First-principles data

- Nb1 V2 W7(001) (P2/m, No. 10): r2SCAN surface formation energy 3.4 J/m²
- orthorhombic V2C(010)/trigonal HfTe2(0001) interface: r2SCAN+rVV10 interfacial work of separation 1.34 J/m², shortest interatomic distance across the interface 2.66 Å, Φ(film) − Φ(substrate) -1.13 eV
- orthorhombic BiVO4(010) with a cubic ZnS(110) overlayer: r2SCAN+rVV10 with HSE06 band edges valence band offset E_v(film) − E_v(substrate) 1.68 eV, conduction band offset E_c(film) − E_c(substrate) 1.53 eV
- MgF2(101) (rutile type)/Ir(001) interface: r2SCAN+rVV10 equilibrium interface separation d_eq 2.19 Å
- Yb3Ge5 on Ge(110): r2SCAN with HSE06 band edges (remark: this method failed a lab check: a barrier's change between two nitrides or other such compounds on Si or Ge) electron barrier height 0.549 eV, hole barrier height 0.103 eV
- Fm-3m Ir(111) on P42/mnm MgSb2O6(101): r2SCAN+rVV10 with HSE06 band edges (remark: this method failed a lab check: a barrier's change between two metals on one substrate) electron barrier height 0.804 eV, hole barrier height 2.47 eV
- P1 Ti3(130) (P4_2/n, No. 86): r2SCAN WF 3.4 eV
- Fm-3m KF(100) on I-43m Li3NbO4(100): r2SCAN+rVV10 interfacial work of separation 0.503 J/m², shortest interatomic distance across the interface 2.25 Å, interface dipole -1.33 eV
- Ir(111) on NaTaO3(120) (orthorhombic perovskite structure): r2SCAN+rVV10 equilibrium interface separation d_eq 1.97 Å
- cubic Ta(111)/trigonal Mg4Ta2O9(0001): r2SCAN+rVV10 with HSE06 band edges (remark: this method failed a lab check: a barrier's change between two metals on one substrate) electron barrier height 1.08 eV, hole barrier height 4.80 eV
- cubic BAs(110)/cubic Si(110) interface, coincidence cell 2: r2SCAN+rVV10 interfacial work of separation 2.28 J/m², shortest interatomic distance across the interface 2.00 Å, interface dipole 0.467 eV
- hexagonal NbAu2(11-20)/cubic SrS(100) interface: r2SCAN+rVV10 (remark: this method failed a lab check: work of separation) interfacial work of separation 1.18 J/m²